Simulation summary

In7Sc (P4/mmm) by the RPA on formation and cohesion (on r²SCAN's orbitals) (remark: from fcc In) => ΔEf^RPA -0.118 eV per atom
Mg3MoN4 (Pmn21) by the RPA on formation and cohesion (on r²SCAN's orbitals) => ΔEf^RPA -0.86 eV per atom, cohesive energy E_coh from ACFDT-RPA 4.55 eV per atom
VSrNaO4 (Cmcm) by the RPA on formation and cohesion (on r²SCAN's orbitals) => ΔEf^RPA -2.73 eV per atom
AlSiCN (Pmc21) by the RPA on formation and cohesion (on r²SCAN's orbitals) => ΔEf^RPA -0.78 eV per atom, cohesive energy E_coh from ACFDT-RPA 5.67 eV per atom
diantimony pentoxide (Sb2O5) (C2/c) by the RPA on formation and cohesion (on r²SCAN's orbitals) => ΔEf^RPA -1.42 eV per atom, cohesive energy E_coh from ACFDT-RPA 3.96 eV per atom [measured: formation enthalpy -1.42 eV/atom (298 K), cohesive energy 4.2 eV per atom]
Ir2Y2Ge (Immm) by the RPA on formation and cohesion (on r²SCAN's orbitals) => ΔEf^RPA -0.89 eV per atom, cohesive energy E_coh from ACFDT-RPA 6.27 eV per atom
alpha-copper(I) gallium oxide by the RPA on formation and cohesion (on r²SCAN's orbitals) => ΔEf^RPA -1.57 eV per atom, cohesive energy E_coh from ACFDT-RPA 4.30 eV per atom
Hf5Te4 (I4/m) by the RPA on formation and cohesion (on r²SCAN's orbitals) => ΔEf^RPA -0.68 eV per atom, cohesive energy E_coh from ACFDT-RPA 5.19 eV per atom
Al3Si2P3 (R3m) by the RPA on formation and cohesion (on r²SCAN's orbitals) => ΔEf^RPA -0.44 eV per atom, cohesive energy E_coh from ACFDT-RPA 4.02 eV per atom
SnIn2CaN4 (I-42m) by the RPA on formation and cohesion (on r²SCAN's orbitals) (remark: from fcc In and white Sn) => ΔEf^RPA -0.247 eV per atom
BeZnSi2N4 (I-4) by the RPA on formation and cohesion (on r²SCAN's orbitals) => ΔEf^RPA -1.09 eV per atom, cohesive energy E_coh from ACFDT-RPA 5.13 eV per atom
CuTi3O (Cmcm) by the RPA on formation and cohesion (on r²SCAN's orbitals) (remark: from hcp Ti) => ΔEf^RPA -1.19 eV per atom
Ag2GeTeO6 (R3) by the RPA on formation and cohesion (on r²SCAN's orbitals) => ΔEf^RPA -1.06 eV per atom, cohesive energy E_coh from ACFDT-RPA 3.69 eV per atom
Ca3PCl3 (Pm-3m) by the RPA on formation and cohesion (on r²SCAN's orbitals) => ΔEf^RPA -2.28 eV per atom, cohesive energy E_coh from ACFDT-RPA 3.92 eV per atom
SnBi4Te7 (P-3m1) by the RPA on formation and cohesion (on r²SCAN's orbitals) (remark: from white Sn) => ΔEf^RPA -0.253 eV per atom [measured: formation enthalpy -0.2209 eV/atom (298 K, EMF)]
TaTi2Si2 (P4/mbm) by the RPA on formation and cohesion (on r²SCAN's orbitals) (remark: from hcp Ti) => ΔEf^RPA -0.71 eV per atom
AlFe8NbHf2 (P3m1) by the RPA on formation and cohesion (on r²SCAN's orbitals) => ΔEf^RPA -0.219 eV per atom, cohesive energy E_coh from ACFDT-RPA 4.94 eV per atom
WC-type molybdenum monophosphide by the RPA on formation and cohesion (on r²SCAN's orbitals) => ΔEf^RPA -0.67 eV per atom, cohesive energy E_coh from ACFDT-RPA 5.51 eV per atom
defect chalcopyrite cadmium selenogallate by the RPA on formation and cohesion (on r²SCAN's orbitals) => ΔEf^RPA -0.76 eV per atom, cohesive energy E_coh from ACFDT-RPA 3.04 eV per atom
V2GaC (P63/mmc) by the RPA on formation and cohesion (on r²SCAN's orbitals) => ΔEf^RPA -0.559 eV per atom
FeMn2Si (F-43m) by the RPA on formation and cohesion (on r²SCAN's orbitals) (remark: from α-Mn) => ΔEf^RPA -0.241 eV per atom
MgSiAsP (I2_12_12_1) by the RPA on formation and cohesion (on r²SCAN's orbitals) (remark: from grey As) => ΔEf^RPA -0.47 eV per atom
Heusler GaNbCo2 by the RPA on formation and cohesion (on r²SCAN's orbitals) (remark: from ferromagnetic hcp Co) => ΔEf^RPA -0.288 eV per atom
NiTi2Zr (Cmcm) by the RPA on formation and cohesion (on r²SCAN's orbitals) (remark: from hcp Zr and hcp Ti) => ΔEf^RPA -0.18 eV per atom